Calculated properties

## ordered Ge0.5Si0.5O2 [Cmmm]
PBEsol results
longest distance from O to its first shell of neighbours: 1.927 Å

## ordered Hf0.25Zr0.75Se2 [P-3m1]
PBE+D3(BJ) results
volume: 24.3 Å³ per atom

## 4H-SiC [P63mc], +1.2% (0001) biaxial strain
r²SCAN results
energy relative to the unstrained cell: 5.579 meV/atom
mean in-plane stress, positive in tension: 7.080 GPa

## VHfS2Se2, nanosheet
PBEsol results
remark: doubtful
work function: 5.41 eV

## CSi2 [P3m1]
PBE results
density of states within about 0.4 eV of the Fermi level: 0.313 states/eV per atom

## ScNaF4 [R-3m]
rSCAN results
remark: doubtful
hole mass (harmonic mean over directions): 2.651 m_e

## ZnCo2S4 [Fd-3m], +2% uniaxial strain along [001]
PBEsol results
volume: 15.4 Å³ per atom

## CoPtSi2 [P21], -1% biaxial strain in the (001) plane
PBE results
volume: 12.8 Å³ per atom

## ordered CdSe0.5Te0.5 [P3m1]
PBEsol results
lattice constant a: 4.433 Å
lattice constant c: 7.256 Å
density: 5.800 g/cm³
mean distance to the nearest neighbour: 2.675 Å
shortest distance from Te to its first shell of neighbours: 2.764 Å
longest distance from Te to its first shell of neighbours: 2.805 Å

## Ge3SiO8 [Cc]
PBE results
energy relative to the P2/m order: -2.154 meV/atom

## corundum-type Ta2Mg4O9, +3% (11-20) biaxial strain
GLLB-SC results
calculated smallest direct gap: 7.097 eV

## Al3PAs2 [P3m1]
MACE-MPA-0 (machine-learned potential) results
elastic constant C44: 33.40 GPa